Calculated properties

bcc Mo Σ3(111)[1-10] STGB (interstitial O at the boundary), one O atom per 0.17 nm² of boundary, pulled along its normal at 0 K with the lateral lattice held, 30-site bicrystal 4.5 Å across at its narrowest with boundaries 14 Å apart by PBEsol (remark: not checked against measurements; usually a few % past an instability) => ideal tensile strength (ITS, max. normal stress) 24.4 GPa
AlN in P63mc, ordered alloy with Zn on 1 of 8 Al sites, wurtzite structure, neutral Al7ZnN8 cell of symmetry P3m1, in tension along [0001], other stresses relaxed by r2SCAN (remark: not checked against measurements; earlier instabilities weren't tested) => ideal tensile strength (ITS, first local maximum in true stress) 40.6 GPa, engineering strain at the peak of the tensile stress–strain curve 15 %, relative change in theoretical tensile strength σ<sub>th</sub> vs. the pure host -5.0 %
hexagonal ruthenium metal in P6<sub>3</sub>/mmc, in tension along [0001], other stresses relaxed by RPBE (remark: the same calculation in r2SCAN missed its lab check; in r2SCAN an instability sets in before the peak) => ideal tensile strength (ITS, first local maximum in true stress) 46.8 GPa
silicon in Fd-3m, ordered alloy formed by replacing 1 out of every 16 Si atoms with Be, neutral Si15Be cell of symmetry F-43m, in tension along [111], other stresses relaxed by RPBE (remark: not checked against measurements; earlier instabilities weren't tested) => ideal tensile strength (ITS, first local maximum in true stress) 18.9 GPa, engineering strain at the peak of the tensile stress–strain curve 20 %, relative change in theoretical tensile strength σ<sub>th</sub> vs. the pure host 3.1 %